Task: estimate the PET-OMat-S (machine-learned potential) result for Nb8Ni2AlSi (space group P422).
Answer: K_0 176 GPa

Q: What does LDA give for TaTi5C4Si2 (space group P-3m1)?
A: The average volume per atom is 11.7 Å³/atom.

Task: estimate the WC result for Nb4Ga3Al (space group Pmmm).
Answer: density of electronic states g(E) within roughly 0.2 eV on either side of the Fermi level 0.537 states/eV per atom

Q: What does r²SCAN give for a two-dimensional crystal of CaSn3O4 (+1% biaxial strain in its plane)?
A: The calculated bandgap energy is 2.27 eV.

Q: What does PET-MAD-S 1.6 (machine-learned potential) give for TaWO4 (space group I-4m2)?
A: The elastic modulus C11 is 627.1 GPa, the elastic modulus C12 is 113.0 GPa, the elastic modulus C13 is 38.52 GPa, the elastic modulus C33 is 274.5 GPa and the elastic modulus C44 is -50.96 GPa.

Q: What does PBE give for Ta2TiNbO8 (space group Imm2) (on the lattice of Ta2TiVO8)?
A: The density of electronic states g(E) within roughly 0.4 eV on either side of the Fermi level is 0.458 states/eV per atom.

Task: estimate the r²SCAN result for W2MoN3 (space group P-6m2).
Answer: density of electronic states g(E) within roughly 0.2 eV on either side of the Fermi level 0.531 states/eV per atom, arithmetic mean of the Voigt and Reuss shear moduli 156.7 GPa, Young's modulus (Voigt–Reuss–Hill average) 412.4 GPa, elastic modulus C11 665.3 GPa, elastic modulus C12 191.6 GPa and elastic modulus C13 244.5 GPa

Task: estimate the PET-OMat-S (machine-learned potential) result for Al6PNAs4 (space group Pmm2) (remark: without LO-TO splitting).
Answer: highest-frequency Γ mode without LO–TO splitting 630 cm^-1

Q: What does HSE06@PBE give for a two-dimensional crystal of BiSbSe3 (+2% uniaxial strain along a shortest lattice vector, other dimensions held) (remark: doubtful)?
A: The electron affinity (EA) is 5.03 eV.

Task: estimate the PBEsol+U result for Mg3Cd2O5 (space group I4/mmm).
Answer: harmonic mean of the directional hole effective masses 0.682 m_e

Q: What does r²SCAN give for Hg2Zn4Se3Te3 (space group P3m1) (remark: doubtful)?
A: The arithmetic mean of the Voigt and Reuss shear moduli is 18.30 GPa, the Young's modulus (Voigt–Reuss–Hill average) is 49.02 GPa, the elastic modulus C11 is 71.89 GPa, the elastic modulus C12 is 41.86 GPa, the elastic modulus C13 is 32.45 GPa and the elastic modulus C33 is 102.2 GPa.

Task: estimate the MACE-MPA-0 (machine-learned potential) result for BaHf2O5 (space group C2/m) (+0.75% uniaxial strain along [010]).
Answer: total energy per atom referenced to zero strain 0.534 meV atom⁻¹ and applied uniaxial stress (σ > 0 for tension) 1.504 GPa